Computed values

r²SCAN+rVV10 gives K3Rb3Se2S4 [P-62m, No. 189] a calculated energy band gap of 1.3 eV.

r²SCAN+U+rVV10 predicts that NiSeO4 [Cmcm, No. 63] has a bulk modulus of 89 GPa.

PBEsol predicts that W4NbSi10 [I4/mmm, No. 139] has a calculated energy band gap of 0.0 eV.

r2SCAN gives a neutral In vacancy in AgInSeS [I212121] a change in net spin moment caused by a single vacancy of 0.00 μ_B.

r2SCAN gives Hf3Ir2In3 [P-62m] a bulk modulus of 144 GPa.

r²SCAN+rVV10 predicts that the (311) surface of fcc Ca [Fm-3m] has a γ_surf of 0.6 J m-2.

the study of a defect (r²SCAN, against HSE06's band edges) predicts that cadmium in an interstitial position (Cd_i) in SnHgCu2TeS3 [Cm, No. 8] has a defect formation enthalpy at mid-gap EF under the growth conditions most favourable to the defect of 1.40 eV and an interstitial formation energy at mid-gap (elemental reference) of 0.61 eV.

r2SCAN predicts that the (21-31) surface of Ni4FeGd [P-6m2, No. 187] has a γ_surf of 2.0 J m-2.

HSE06 predicts that TiFeSbO6 [P42nm, No. 102] has a calculated energy band gap of 3.2 eV.

r2SCAN gives Zr2HfC2 [C2/c, No. 15] a bulk modulus of 170 GPa.

the study of doping limits (r²SCAN, against HSE06's band edges) predicts that SnZnRb2S4 [I-4, No. 82] has an n-type doping limit (E_CBM − EF) of 1.01 eV, a p-type doping limit above the VBM of 0.80 eV and a higher of the two doping limits, each measured into the gap from its band edge of 1.01 eV.

the study of a defect (r²SCAN, against HSE06's band edges) gives silver in an interstitial position (Ag_i) in orthorhombic TiY2O5 a defect formation enthalpy at mid-gap EF under the growth conditions most favourable to the defect of 2.03 eV and a formation energy of interstitial Ag at mid-gap, referenced to elemental Ag of 2.03 eV.

DD-r²SCANH with spin-orbit coupling gives PbBeP2 [I-42d, No. 122] a calculated energy band gap of 0.6 eV.

r²SCAN+rVV10 predicts that MgAg2SiSe4 [I-42m, No. 121] has a net spin moment of 0.0 Bohr magnetons per atom.

r2SCAN gives the (213) surface of SnGe2Si [I-42d] (remark: may be polar) a γ_surf of 1.1 J m-2.

rev-vdW-DF2 gives Sb2TeSe2 [R3m, No. 160] a net spin moment of 0.0 Bohr magnetons per atom.

r²SCAN+rVV10 gives Ag2CdSnTe4 [I-4] an average volume per atom of 33 A^3/atom.

r²SCAN, from the Fermi surface predicts that Gd2CoAl4Ge2 [I4/mmm] has a ⟨ωp⟩ of 2.67 eV.

r2SCAN predicts that AlNiTa [F-43m, No. 216] has a net spin moment of 0.0 Bohr magnetons per atom.

RPBE predicts that the (0001) surface of Fe3Ta4 [P6/mmm, No. 191] has a RPBE adsorption energy of O of -1.96 eV, a RPBE adsorption energy of C of 0.60 eV and a difference in energy of adsorption (C minus O) at the GGA-RPBE level of 2.56 eV.

r2SCAN predicts that InSc5 [Cmmm, No. 65] has a ΔEf of -0.2 eV/atom.

r2SCAN gives Be2PtCo [Fm-3m, No. 225] a ρ of 11.24 g/cc, a formation energy with respect to competing phases of -50 meV atom⁻¹, a cohesion energy of 5.06 eV/atom and a N(EF) of 0.22 per eV per atom.

HSEsol predicts that Na2UTiO6 [R3] has a calculated minimum direct band gap of 4.23 eV, a ρ of 5.42 g/cc and a formation energy with respect to competing phases of 45 meV atom⁻¹.

the study of doping limits (r²SCAN, against HSE06's band edges) predicts that MgGeTeO6 [P-31c, No. 163] has an n-type doping limit (E_CBM − EF) of 0.94 eV and a p-type doping limit above the VBM of 1.85 eV.